Simulation summary

ordered RbMg<sub>0.5</sub>Zn<sub>0.5</sub>Bi in Ibam / r²SCAN+rVV10 / nearest neighbours (Zn–Bi) 2.88 Å / nearest neighbours (Mg–Bi) 2.98 Å / nearest neighbours (Rb–Bi) 3.59 Å
AgP<sub>10</sub> in P-1 / r²SCAN+rVV10 / bulk modulus 25 GPa
NiGaIO<sub>6</sub> in P-31c / r2SCAN / energy above hull 30 meV/atom / cohesive energy 3.83 eV/atom / density 6.09 g/cm³ / formation energy with spin-orbit coupling -0.954 eV/atom
Na<sub>5</sub>InO<sub>4</sub> in Pmmn / r2SCAN / elastic constant (C11) 90.2 GPa / elastic constant (C12) 33.6 GPa / elastic constant (C13) 42.9 GPa / elastic constant (C22) 96.7 GPa / elastic constant (C23) 35.8 GPa / elastic constant (C33) 89.5 GPa